DFT results

transition-state theory on optB88-vdW//r²SCAN+rVV10 (no better than guessing on published processes) run on bare Ru(0001) versus amorphous SiO2 with 4.1 Si-CH3 per nm², initial uptake of (1-ethyl-1,4-cyclohexadiene)(ethylbenzene)ruthenium with no inhibitor, precursor pressure of 10 Pa (remark: r2SCAN+rVV10 missed its lab check on sticking probabilities; first steps on ideal surfaces, not a film's selectivity; one patch of a glass that a learned potential made; the slab may have a lower form; this approach missed its lab check on selectivity; uptake on Ru(0001) may be too high; uptake on methylated SiO2 is rough) finished: log10 of the uptake rate on Ru(0001) over that on methylated SiO2 (150 °C) = 31.1, log10 of the uptake rate on Ru(0001) over that on methylated SiO2 (250 °C) = 26.6, log10 of the uptake rate on Ru(0001) over that on methylated SiO2 (350 °C) = 23.6